Simulation summary

At the r2SCAN+rVV10 level, Ba2SeCl2 (space group No. 164) (remark: without LO-TO splitting) shows a highest Γ-point phonon frequency of 179 cm-1. According to rev-vdW-DF2, CsClF (space group No. 139) has a net magnetic moment μ of 0.0 μ_B/atom. According to r2SCAN+rVV10, KPd3IrTe5 (space group No. 160) has a solar absorptance of a flat surface of 41 %, an intermediate-to-maximum principal plasma frequency ratio of 1 and a volume-normalized absorption cross-section of a small spherical particle in water, averaged over λ = 400–700 nm of 28.8 μm² per μm³. According to GGA-PBEsol, LiGe (space group P4/mmm) has a logarithmic average phonon frequency ω_log of 15.9 meV, a clean-limit London penetration depth of 27 nm, a clean-limit coherence length of 294 nm, a spread of SC gap Δ(k) over the FS of 52 % and a product λ⟨ω²⟩ of EPC constant and mean square phonon frequency of 255 meV².